According to Stillinger-Weber (force field), Zn3SeTe2 (P3m1) has a cell volume per atom of 26 A^3/atom. At the r²SCAN level, LaYIn2O6 (P3m1) shows a cell volume per atom of 14 A^3/atom. According to GGA-PBEsol, stannite Cu2MgSnSe4 has a cell volume per atom of 24 A^3/atom. According to GGA-PBEsol, TlBiSe2 (R-3m) ((0001)-plane biaxial strain: -1%) has a relative change in the (0001) interplanar spacing of 1.150 %. According to MACE-MPA-0+D3(BJ) (machine-learned potential), ordered GaTe0.5Se0.5 (P-6m2) (-3% uniaxial deformation along [1-100]) has an energy relative to the unstrained structure of 5.006 meV/atom and a uniaxial stress (tension positive) of -1.961 GPa. At the GGA-PBE level, ordered Mg0.5Zn0.5O (P-4m2) ((001)-plane biaxial strain: -1%) shows a cell length a of 3.251 Å, a c of 4.618 Å, a ρ_calc of 4.139 g/cm³, an avg. NN distance r_NN of 1.987 Å, a d_min(O–first shell) of 1.980 Å and a largest O–ligand distance in the first coordination shell of 2.008 Å. At the r²SCAN level, ReMoO6 (P4/mmm) shows a cell volume per atom of 13 A^3/atom. At the PET-OMat-S (machine-learned potential) level, CoAl2 (Fddd) shows a Voigt–Reuss–Hill shear modulus of 43.95 GPa, a polycrystalline Young's modulus (Hill) of 116.5 GPa, a ν (Hill average) of 0.326, a longitudinal sound speed in the polycrystalline material of 6.170 km/s, a v_t (polycrystal) of 3.136 km/s and a θ_D from elastic constants of 434.3 K.